B2GP-PLYP-D3(BJ)//ωB97X-D3(BJ) gives the gas-phase dissociative electron attachment e⁻ + Ru(tBu-dad) → Ru⁻ + tBu-dad (tBu-dad: 1,4-di-tert-butyl-1,4-diazabutadiene) (remark: not checked against measurements; a ground state's spin is unsure; an atom's spin-orbit lowering may be too small) a thermodynamic threshold (T = 0 K) of 1.65 eV.